Q: What does DFT-r2SCAN give for CsLiS$_{2}$Zn (space group C2/c, No. 15)?
A: The average distance from Cs to its 24 nearest neighbors is 3.933 Å.